First-principles data

Q: What does MACE-MPA-0 (machine-learned potential) give for Be2SnPbPAs3 (P1)?
A: The GH is 31.41 GPa, the Hill Young's modulus EH is 81.63 GPa, the frequency of the highest optical mode at Γ in the computed cell is 549.1 cm-1, the ΔH_mix relative to Be2Sn2PAs3 (C2) and Be2Pb2PAs3 (C2) is -5.744 meV/atom, the Hill-averaged Poisson ratio is 0.299 and the longitudinal acoustic velocity (polycrystalline average) is 4.446 km s⁻¹.

Q: What does PET-MAD-S 1.6 (machine-learned potential) give for W8Al3Ga (Immm)?
A: The GH is 107.0 GPa, the Hill Young's modulus EH is 273.0 GPa, the frequency of the highest optical mode at Γ in the computed cell is 329.8 cm-1, the ΔH_mix relative to W2Al (I4/mmm) and W2Ga (I4/mmm) is -1.574 meV/atom, the Hill-averaged Poisson ratio is 0.276 and the longitudinal acoustic velocity (polycrystalline average) is 4.887 km s⁻¹.